DFT results

Task: estimate the DFT (r2SCAN) result for the (0001) surface plane of Tl3Y3WO12 (space group No. 146).
Answer: γ_surf 0.7 J/m2

Q: What does r2SCAN+rVV10 give for the (001) surface plane of Nb4Pt4In3Ga (space group No. 25)?
A: The γ_surf is 1.8 J/m2.

Q: What does DFT (r2SCAN) give for the (121) surface plane of BeAl2SiO6 (space group No. 53)?
A: The γ_surf is 1.8 J/m2.

Task: estimate the DFT (r2SCAN) result for the (0001) surface of Zr2Ga (space group P63/mmc).
Answer: γ_surf 1.9 J/m2